First-principles data

Formula	Symmetry	Case	Functional	Remark	Total spin moment per cell [μB]	max. atomic spin moment m_s [μB]
hexagonal YGaO₃	P6₃cm	Te dopant on a Ga site, 1 out of 6	r2SCAN meta-GGA	doubtful: the cell isn't fully relaxed	1	0.187
rhabdophane-type lanthanum(III) phosphate	-	neutral interstitial P, calculated in a cell of 36 atoms	GGA-PBEsol	-	1	0.162
MgZn₃S₂Se₂	P3m1	As dopant on a S site (site 2 of 4), 1 out of 12	HSE06 hybrid DFT	doubtful: the k-mesh, or the interpolation on it, may be too coarse	0.000	0.000
Ti2Sn3S6Se4	P3m1	neutral S vacancy (site 2 of 6), 45-atom cell	r2SCAN+D3(BJ)	doubtful: the moment doesn't fit the electron count, so bands are partly filled on this k-mesh	1.675	0.542
Na₃NpO₄	Fmmm	-	HSE06 hybrid DFT	-	8	1.756
sodium hexafluoroscandate (Na₃ScF₆)	P2₁/c	Ti dopant on a Sc site, 1 out of 4	r2SCAN meta-GGA	-	1	0.776
CuInAl₄O₈	F4̄3m	neutral F interstitial, calculated in a cell of 28 atoms	r2SCAN+D4	-	1	0.571
Cs₃Au₂I	P4/mmm	Zn dopant on an Au site, dopant: Zn, 12.5%	DFT-LDA	doubtful	0.353	0.079